First-principles data

Q: What does HSE06 give for the neutral rhenium vacancy (V_Re) in cubic Rb2ReCl6 (Fm-3m, #225) (36-atom cell, chemical potentials of the pure elements) (remark: not the ground state; doubtful: it includes the strain energy of another functional's geometry)?
A: The energy of formation is 9.55 eV.

Q: What does HISS give for a (110) slab of tetragonal Hf2FeIn (P4/mmm, #123) (4.3-Å-thick slab) (remark: doubtful: it includes the strain energy of another functional's geometry)?
A: The E_surf is 1.74 J/m².

Task: estimate the r²SCAN+SOC result for the neutral hydrogen interstitial (H_i) in orthorhombic Sr2Ga3 (Cmcm, #63) (50-atom supercell, Sr-rich conditions) (remark: doubtful: it includes the strain energy of another functional's geometry).
Answer: energy of formation -0.27 eV

Task: estimate the r2SCAN result for a neutral Sb vacancy (next to 2 Sn and 2 Zn) in ZnGaSnSb3 (Imm2) (30-atom cell).
Answer: average nearest-neighbor outward relaxation at the defect site -0.055 angstrom and maximum host-atom displacement 0.498 angstrom

Q: What does r2SCAN give for a (010) slab of orthorhombic Y2ScN3 (Immm, #71) (9.5-Å-thick slab)?
A: The calculated direct gap E_g,dir is 0.606 eV.

Task: estimate the v2-sregTM result for the (010) surface of Zn3In (Cmcm) (12.6 Å film).
Answer: electronic density of states near the Fermi level (within about 0.2 eV) 0.312 states/eV per atom

Task: estimate the rVV10 result for a sheet of CoO2 (R-3m) (4 layers).
Answer: cleavage energy 0.48 J/m²

Task: estimate the r2SCAN result for tetragonal zircon BiVO4 (I41/amd).
Answer: enthalpy of formation -2.15 eV per atom

Q: What does DSH give for MgZn2S3 (P63mc)?
A: The calculated largest energy gap near the Fermi level is 4.350 eV and the calculated HOMO-LUMO gap is 4.350 eV.

Task: estimate the PBEsol result for cubic Ag4MoWO8 (F-43m, #216).
Answer: average volume per atom 14.1 Å^3/atom

Task: estimate the HSE06 result for orthorhombic NaAcPb2Se2S2 (Imm2, #44).
Answer: calculated bandgap energy 1.57 eV

Task: estimate the r2SCAN result for an ultrathin sheet of monoclinic NiC4N2H8O4 (C2/m, #12) (1 ML) (remark: doubtful).
Answer: hole conductivity effective mass (directional harmonic mean) 1.107 mₑ

Task: estimate the PBEsol result for a (11-20) slab of hexagonal MnCuGa (P-6m2, #187) (6.1-Å-thick slab).
Answer: average nearest-neighbour interatomic distance 2.480 angstrom, vertical distance between the film's topmost and bottommost nuclei 4.467 angstrom and shortest interatomic contact 2.383 angstrom

Q: What does PBEsol give for trigonal Nb5V2CN6 (P3m1, #156)?
A: The electronic density of states near the Fermi level (within about 0.4 eV) is 0.313 states/eV per atom.

Q: What does PBEsol give for monoclinic MoInO4 (P2_1/c, #14)?
A: The electronic density of states near the Fermi level (within about 0.4 eV) is 0.414 states/eV per atom, the spin polarization P close to the Fermi level is 19.14 % and the maximum atom-resolved spin moment is 0.358 μ_B.

Task: estimate the TM result for an ultrathin sheet of rhombohedral CuBiSeTe (R-3m, #166) (1 ML).
Answer: IP 5.04 eV

Q: What does HSE06 give for the (010) surface of ScIn2N3 (Immm) (7.0 Å film)?
A: The calculated direct gap E_g,dir is 1.476 eV.

Task: estimate the r2SCAN result for the neutral tellurium vacancy (V_Te) (site 1 of 3) in monoclinic In8Te3Se2S3 (Cm, #8) (48-atom host supercell).
Answer: average nearest-neighbor outward relaxation at the defect site -0.501 angstrom and maximum host-atom displacement 2.091 angstrom

Q: What does PBEsol give for an yttrium-on-lanthanum substitution (Y_La) (12-fold site) in tetragonal La3Cu (P4/mmm, #123) (site fraction 1/24)?
A: The electronic density of states near the Fermi level (within about 0.4 eV) is 1.293 states/eV per atom.

Q: What does WC give for monoclinic LaPt4Al3 (C2/m, #12)?
A: The electronic density of states near the Fermi level (within about 0.4 eV) is 0.302 states/eV per atom.

Q: What does r2SCAN give for trigonal VWTaC3 (P3m1, #156)?
A: The unit-cell edge length a is 3.069 angstrom, the lattice constant c is 7.481 angstrom, the crystallographic density D_x is 12.29 g/cc, the average nearest-neighbour interatomic distance is 2.152 angstrom and the shortest interatomic contact is 2.124 angstrom.

Q: What does r2SCAN give for tetragonal MnPt4Ni5 (P4/m, #83)?
A: The average volume per atom is 12.9 Å^3/atom.

Task: estimate the r²SCAN+D3(BJ) result for a sheet of γ-InSe (R3m) (1 layer).
Answer: electron effective mass m* 0.20 mₑ

Task: estimate the PET-OMat-S (machine-learned potential) result for orthorhombic Sc3HfZr2Ru3Ir3 (Imm2, #44).
Answer: bulk modulus B_0 173 GPa

Task: estimate the LDA result for a neutral Ni-on-Mg antisite (site 2 of 3) in Mg6CrNiO8 (P4/mmm) (32-atom cell, from the pure elements) (remark: doubtful: it includes the strain energy of another functional's geometry).
Answer: energy of formation 4.60 eV

Q: What does HSEsol+SOC give for the (001) surface of Sc2IrO6 (P42/mnm) (4.7 Å film) (remark: doubtful: it includes the strain energy of another functional's geometry)?
A: The E_surf is 1.73 J/m².

Q: What does TPSSh give for orthorhombic BaCaZnSe3 (Cmcm, #63)?
A: The calculated largest energy gap near the Fermi level is 2.563 eV and the calculated HOMO-LUMO gap is 2.563 eV.

Q: What does r²SCAN+SOC give for a (10-10) slab of hexagonal Sc3Ru3BP2 (P-62m, #189) (22.6-Å-thick slab)?
A: The electron work function is 3.63 eV.

Task: estimate the HSE06 result for a (001) slab of monoclinic Bi2SO6 (C2/c, #15) (7.8-Å-thick slab).
Answer: E_surf 0.29 J/m²

Q: What does r²SCAN+SOC give for a neutral native aluminum interstitial (Al_i) in tetragonal IrAl5 (I4/mcm, #140) (24-atom host supercell)?
A: The electronic density of states near the Fermi level (within about 0.4 eV) is 0.212 states/eV per atom.

Task: estimate the HSE06 result for a lanthanum-on-zirconium substitution (La_Zr) in scheelite-type ZrGeO4 (site fraction 1/4).
Answer: calculated largest energy gap near the Fermi level 4.277 eV, calculated HOMO-LUMO gap 1.087 eV, cell spin magnetic moment 1 μ_B and maximum atom-resolved spin moment 0.403 μ_B

Task: estimate the PBEsol result for Co4Se7S (R3).
Answer: electronic density of states near the Fermi level (within about 0.4 eV) 0.715 states/eV per atom and alloy formation enthalpy from the Pa-3 parent compounds CoS2 and CoSe2 10.36 meV per atom